Simulation summary

With r²SCAN, we obtain for Hf3Co2Ir (space group P4/mmm) a hafnium 5d density of states at the Fermi energy per eV per hafnium atom of 0.57, a cobalt 3d density of states at the Fermi energy per eV per cobalt atom of 0.18 and an iridium 5d density of states at the Fermi energy per eV per iridium atom of 0.58. With r²SCAN, we obtain for Ti3Nb2Mo2 (space group C2/m) an elastic shear modulus of 36.0 GPa, a modulus of elasticity of 101 GPa, a Poisson's ratio of 0.40, a density of 7.40 g/cc, a bulk modulus −V(∂P/∂V) of 162 GPa and a universal anisotropy factor A_U of 4.7. With r²SCAN shifted to the HSE06 gap, we obtain for LaNdCu2O4 (space group P-3m1) a refractive index at 589 nm (E ⊥ c) of 2.18 and a RI at 589 nm (along c) of 2.02. With r²SCAN, we obtain for Sr2EuReO6 (space group P2_1/c) a formation energy per atom of -2.7 eV/atom. Calculations on TaVPt6 (space group P4/mmm) with r²SCAN yield a resistivity–mean free path product along the worst axis of 39.8 ×10⁻¹⁶ Ω m² and a charge-current spin polarization P_j of 26 %. With r²SCAN, we obtain for Sc7Ni3 (space group P6_3mc) a ħω_p of 1.31 eV, an RMS Fermi velocity of 0.98 ×10⁵ m/s, a resistivity–mean free path product (ρλ) of 30.5 ×10⁻¹⁶ Ω m², a minimum plasma frequency of 1.29 eV, a max. plasma freq. of 1.36 eV and a ρ_0λ along the best axis of 28.2 ×10⁻¹⁶ Ω m². Calculations on Ba2HfSe3S (space group Immm) with r²SCAN+rVV10 yield an elastic stiffness constant C11 of 124 GPa, an elastic stiffness constant C12 of 27.3 GPa, an elastic stiffness constant C13 of 31.3 GPa, an elastic stiffness constant C22 of 121 GPa, an elastic stiffness constant C23 of 23.5 GPa and an elastic stiffness constant C33 of 107 GPa. With r²SCAN, we obtain for YTi2Pd9 (space group P4/mmm) a cell volume per atom of 16 A^3/atom. Calculations on La4Co3Ga16 (space group P4/mmm) with r²SCAN yield a mean interband ε″ (800–2500 nm) of 39. Calculations on YMg2Au8 (space group C2/m) with r²SCAN yield a ħω_p of 5.00 eV, an RMS Fermi velocity of 8.27 ×10⁵ m/s, a resistivity–mean free path product (ρλ) of 17.1 ×10⁻¹⁶ Ω m², a minimum plasma frequency of 4.85 eV, a max. plasma freq. of 5.10 eV and a ρ_0λ along the best axis of 16.7 ×10⁻¹⁶ Ω m². With r²SCAN+rVV10, we obtain for BaAgAuTe2 (space group Cmme) a V_zz(Ag) of 2.21 ×10²¹ V/m², an Ag quadrupolar asymmetry parameter η_Q of 0.92, a V_zz(Ba) of 2.48 ×10²¹ V/m², a Ba quadrupolar asymmetry parameter η_Q of 0.96, a magnitude of e²qQ/h at the Ba site of 14.1 MHz and a frequency of the uppermost Ba NQR line of 8.09 MHz. With r²SCAN+rVV10, we obtain for Rb6AuI2Cl3 (space group C2/m) an energy above the hull (EAH) of 35 meV/atom, an energy of cohesion of 3.02 eV/atom, a density of 3.68 g/cc and a formation enthalpy with spin-orbit coupling of -1.703 eV/atom.